Sb(0001) on TaN-ended Ta2N(11−21) (ε-Fe2N structure) | r²SCAN+rVV10 | work of separation 1.56 J/m² | spacing 2.24 Å
NbGe2 (0001)/ZnTe (110) interface | r²SCAN+rVV10 (remark: this method failed a lab check: work of separation) | work of separation 0.875 J/m²
Mo5Si3 (110)/Cu (111) interface, coincidence cell 2 | r²SCAN+rVV10 | work of separation 3.60 J/m² | shortest distance across 2.35 Å | contact potential -0.362 eV
A7 Sb | r²SCAN+rVV10 | shear modulus 27 GPa | Young's modulus 66 GPa [expt.: shear modulus 20.7 GPa (A7), Young's modulus 80 GPa (293 K)]